DFT results

1. Rb2ReFCl5 in I4mm, No. 107, neutral Re vacancy, supercell size: 36 atoms: DFT-HSE06 computed widest DOS gap near the Fermi level EF 0.611 eV, computed E_LUMO − E_HOMO 0.000 eV, total magnetic moment per cell 5 Bohr magnetons, largest atomic spin magnetic moment 1.146 Bohr magnetons
2. CsYZnTe3 in Cmcm, Bi substituting for Y, 1 in 6: DFT-r2SCAN length of lattice vector a 4.437 Å, b 17.09 Å, cell length c 11.75 Å, ⟨dNN⟩ (dopant site, 6-fold coordination) 3.121 Å, relative change in volume per atom 0.443 %
3. HfTaSi, (001) slab, thickness ≈ 7 Å, indices referred to the ordered cell, Nb substituted for the outermost Hf: DFT-r2SCAN electronic DOS in a window of about ±0.2 eV centered on the Fermi energy 0.485 states/eV per atom
4. Pd5Au in C2/m, No. 12: MACE-MPA-0 (machine-learned potential) V/N 16 Å3/atom
5. Ti3MoC4 in C2/m, (010) surface, 6.1 Å film: PET-OMat-S (machine-learned potential) surface energy 3.1 J/m²
6. YZn6Ga2 in P4/mmm, No. 123, neutral Ga antisite on the Y site, relative to the pure elements, supercell of 36 atoms: PET-OMAD-S (machine-learned potential) E_form 2.9 eV
7. filled skutterudite ThRu4P12: DFT-r2SCAN length of lattice vector a 8.074 Å; vs observed: a = 8.046 Å (filled skutterudite)
8. Ba2CaTaO6 in C2/m: r²SCAN+SOC electronic DOS in a window of about ±0.4 eV centered on the Fermi energy 0.865 states/eV per atom
9. NbSn in Cmcm, No. 63, (010) facet, film 10.2 angstroms in thickness: DFT-HSE06 work function 4.6 eV
10. MgIn2As2 in P63/mmc, (10-10) surface, 10.5 Å film: DFT (LDA) (remark: doubtful) electronic DOS in a window of about ±0.2 eV centered on the Fermi energy 0.621 states/eV per atom
11. cubic InN, F on the N site, 1/16 substitution: optB88-vdW computed E_LUMO − E_HOMO 0.000 eV
12. YWN3 in Cmcm, neutral N vacancy (4-fold site), 30-atom cell: DFT-HSE06 computed widest DOS gap near the Fermi level EF 1.961 eV, computed E_LUMO − E_HOMO 0.000 eV
13. Mg3Pd4Al2 in P-3m1, No. 164, neutral Mg antisite on the Al site, relative to the pure elements, supercell of 36 atoms: r²SCAN+SOC (remark: doubtful: it includes the strain energy of another functional's geometry) E_form 0.4 eV
14. Nb5Ir4Rh in P4/mmm, No. 123, (101) facet, film 5.6 angstroms in thickness: DFT-HSE06 work function 4.0 eV
15. MoCr4 in I4/m, No. 87: WC electronic DOS in a window of about ±0.2 eV centered on the Fermi energy 0.740 states/eV per atom
16. FeTi2Si2 in C2/m: DFT-PBEsol wavenumber of the lowest-lying optical phonon at the Brillouin zone centre (negative if imaginary) 146.1 1/cm
17. MgAg3, (0001) slab, ca. 7 Å thick, outermost silver exchanged for cadmium: DFT-PBEsol mean NN distance 2.861 Å, thickness between the outermost atoms 5.297 Å, distance from a substituted site to the nearest host atom in the film 2.897 Å
18. Al11InP2Sb10 in Amm2, No. 38: DFT-r2SCAN mh* (harmonic average over directions) 0.287 m₀, formation energy referenced to the Pmm2 phases of In6PSb5 and Al6PSb5 0.187 meV/atom
19. Hf2GaC in R3m, No. 160, Ge on the Ga site, 1/7 substitution: optB88-vdW electronic DOS in a window of about ±0.4 eV centered on the Fermi energy 0.334 states/eV per atom
20. BaPbCl4 in P4/mmm, No. 123, neutral Cl vacancy, relative to the pure elements, supercell of 24 atoms: DFT-PBEsol (remark: doubtful: the cell isn't fully relaxed) E_form 3.6 eV
21. NbRhCu4 in F-43m, No. 216, Ir on the Rh site, 1/4 substitution: DFT-r2SCAN length of lattice vector a 6.726 Å, ⟨dNN⟩ (dopant site, 16-fold coordination) 2.819 Å, relative change in volume per atom -0.045 %
22. La2Ni4GeSi3 in P-4m2, neutral Si vacancy (4-fold site), 30-atom cell, from the pure elements: r²SCAN+rVV10 E_form 2.1 eV
23. Cs2SrZn2S4 in C2/m, No. 12: r²SCAN+D3(BJ)-ATM electron effective mass 0.31 m₀
24. CaRuSn, (100) slab, thickness ≈ 9 Å, indices referred to the ordered cell, Y substituted for the outermost Ca: EV93 work function 3.3 eV